| Compound | Case | Theory | Remark | Shortest adsorbate-surface Rh-Rh bond length [Å] | Nearest-neighbour Cl_ads–Rh_surf distance [Å] | Rhodium–chlorine bond length in the adsorbate [Å] | Rhodium–phosphorus bond length in the adsorbate [Å] | Maximum F-P bond length within the adsorbate [Å] |
|---|---|---|---|---|---|---|---|---|
| RhCl(PF₃) on N-precovered Rh(111) (6.0 N/nm²) | slab area 1.01 × 10⁻¹⁴ cm² per cell | rev-vdW-DF2 | the layer has a lower arrangement that the search missed | 2.60 | 2.40 | 2.35 | 2.17 | 1.58 |